DFT results

crystal	case	theory	remark	shortest bond length Al-N [Å]	longest bond length Al-N [Å]	bond length Al-Cl (to the adsorbate) [Å]
AlN(101̄0) (clean surface)	surface Al atom (bonded to 3 N, and to Cl of the adsorbate; 0.1 Å below the adsorbate-free surface's top heavy atom) beside intact adsorbed Cl2, surface coverage 1.08 nm⁻²	r2SCAN+rVV10	at best metastable, as a reacted form is lower	1.83	1.84	2.24